DFT results

## cesium rubidium gold phosphide CsRbAuP [Amm2, orthorhombic], S incorporated on the P sublattice (S_P) (6-fold site), substitution level 1/8
DFT-HSE06 results
remark: doubtful: it includes the strain energy of another functional's geometry
substitution energy: 0.00 eV

## kesterite Cu2ZnGeS4, Mn incorporated on the Zn sublattice (Mn_Zn), substitution level 1/5
MACE-MPA-0 (machine-learned potential) results
substitution energy: 0.29 eV

## Mn5Si3-type Nb5Si3, Re incorporated on the Si sublattice (Re_Si), substitution level 1/12
r²SCAN+SOC results
remark: doubtful: it includes the strain energy of another functional's geometry
substitution energy: 2.12 eV

## aluminum nitride AlN [F-43m, cubic], Ag incorporated on the Al sublattice (Ag_Al), substitution level 1/27
DFT-HSE06 results
remark: doubtful: it includes the strain energy of another functional's geometry
substitution energy: 8.60 eV

## As2Se3 [C2/m, monoclinic], Ga incorporated on the As sublattice (Ga_As) (3-fold site), substitution level 1/12
r²SCAN+rVV10 results
substitution energy: -0.70 eV

## Ga4Al2AsSb5 [P3m1, trigonal], Sn incorporated on the Sb sublattice (Sn_Sb) (site 3 of 5), substitution level 1/20
DFT (LDA) results
remark: doubtful: it includes the strain energy of another functional's geometry
substitution energy: 0.94 eV

## rubidium potassium manganese fluoride RbK2Mn2F7 [I4/mmm, tetragonal], Ga incorporated on the Mn sublattice (Ga_Mn), substitution level 1/4
WC results
remark: not the ground state; doubtful: it includes the strain energy of another functional's geometry
substitution energy: 1.15 eV

## La2Ni2GeSi [P4mm, tetragonal], Zn incorporated on the Si sublattice (Zn_Si), substitution level 1/4
PET-OMAD-S (machine-learned potential) results
substitution energy: 1.07 eV

## barium iridium nickel oxide Ba2IrNiO6 [Fm-3m, cubic], Cu incorporated on the Ni sublattice (Cu_Ni), substitution level 1/4
DFT-r2SCAN results
substitution energy: 1.29 eV

## mercury selenide HgSe [P4_2/mnm, tetragonal], In incorporated on the Hg sublattice (In_Hg), substitution level 1/16
PBEsol+D3(BJ) results
remark: doubtful: it includes the strain energy of another functional's geometry
substitution energy: -0.15 eV

## D03 Cu3Al, Ga incorporated on the Al sublattice (Ga_Al), substitution level 1/8
DFT-r2SCAN results
substitution energy: 0.40 eV

## β-W, substitutional Ni dopant (Ni_W) (12-fold site), substitution level 1/32
DFT-HSE06 results
substitution energy: 0.82 eV

## Nb4VC2N3 [P3m1, trigonal], Co incorporated on the vanadium sublattice (Co_V), substitution level 1/4
r²SCAN+rVV10 results
substitution energy: 2.36 eV

## calcium vanadium oxide CaV2O6 [C2/m, monoclinic], Ti incorporated on the vanadium sublattice (Ti_V), substitution level 1/6
DFT-PBEsol results
substitution energy: 0.82 eV

## Mg2Cd2SeTe3 [R3m, rhombohedral], In incorporated on the Cd sublattice (In_Cd) (next to 4 Te), substitution level 1/8
DFT-PBEsol results
substitution energy: 0.84 eV

## GeSi2C2Sn [P6_3mc, hexagonal], Sb incorporated on the Sn sublattice (Sb_Sn), substitution level 1/8
r²SCAN+SOC results
substitution energy: 1.83 eV

## Sb2Se2Te [R-3m, rhombohedral], P incorporated on the Se sublattice (P_Se), substitution level 1/14
DFT-r2SCAN results
remark: doubtful: it includes the strain energy of another functional's geometry
substitution energy: 1.25 eV

## SiO2 [P2_1/c, monoclinic], Ga incorporated on the Si sublattice (Ga_Si) (site 3 of 4), substitution level 1/16
DFT-PBEsol results
substitution energy: 5.88 eV

## LaRh2Zn5 intermetallic [Immm, orthorhombic], Ga incorporated on the Zn sublattice (Ga_Zn) (9-fold site), substitution level 1/20
DFT-PBEsol results
substitution energy: -0.46 eV

## Pt3NiCuAl3 intermetallic [R3, rhombohedral], Pd incorporated on the Ni sublattice (Pd_Ni), substitution level 1/4
DFT-HSE06 results
substitution energy: -0.87 eV

## Pt4Ni4Ge5Si3 [Cm], Fe substituting for Ni (next to 3 Ge and 3 Si), 1 in 8
SevenNet-l3i5 (machine-learned potential) results
substitution energy: 0.14 eV

## Ti3Ag2 intermetallic [I4/mmm, tetragonal], Zn incorporated on the Ag sublattice (Zn_Ag), substitution level 1/18
PET-OMAD-S (machine-learned potential) results
substitution energy: -0.24 eV

## Ag3AsS4 [Pmn2_1, orthorhombic], W incorporated on the Ag sublattice (W_Ag) (site 2 of 2), substitution level 1/12
DFT-PBEsol results
substitution energy: -0.69 eV

## CaAu2Al [Pnma], In substituting for Al, 1 in 8
DFT-HSE06 results
substitution energy: 0.41 eV

## indium gallium phosphide In2GaP3 [P2_1, monoclinic], Cd incorporated on the In sublattice (Cd_In) (site 2 of 2), substitution level 1/8
optB88-vdW results
remark: doubtful: it includes the strain energy of another functional's geometry
substitution energy: 0.89 eV

## CaLaCuSe2Te [Cmcm, orthorhombic], Zn incorporated on the Cu sublattice (Zn_Cu), substitution level 1/6
DFT (LDA) results
remark: doubtful: it includes the strain energy of another functional's geometry
substitution energy: 0.29 eV

## ilmenite-type ZnSiO3 [R-3], Se substituting for Zn, 1 in 8
BLYP results
remark: doubtful: it includes the strain energy of another functional's geometry
substitution energy: 5.52 eV

## zirconium tantalum carbide Zr3Ta4C7 [C2/m, monoclinic], Hf incorporated on the Zr sublattice (Hf_Zr) (site 1 of 2), substitution level 1/9
DFT-HSE06 results
substitution energy: -0.05 eV

## strontium lead sulfide SrPb3S4 [Cmmm, orthorhombic], Sb incorporated on the S sublattice (Sb_S) (next to 5 Pb and 1 Sr), substitution level 1/16
vdW-DF2 results
remark: doubtful: it includes the strain energy of another functional's geometry
substitution energy: 2.97 eV

## Sr2MgAg intermetallic [Fm-3m, cubic], La incorporated on the Sr sublattice (La_Sr), substitution level 1/16
DFT-PBEsol results
substitution energy: -0.06 eV

## In7P2As2Sb3 [Cm, monoclinic], Ge incorporated on the As sublattice (Ge_As) (site 2 of 2), substitution level 1/6
r²SCAN+SOC results
remark: doubtful: it includes the strain energy of another functional's geometry
substitution energy: 1.26 eV

## yttrium rhodium tin phosphide YRh5SnP2 [P4/mmm, tetragonal], Si incorporated on the Sn sublattice (Si_Sn), substitution level 1/4
SevenNet-0 (machine-learned potential) results
substitution energy: 0.03 eV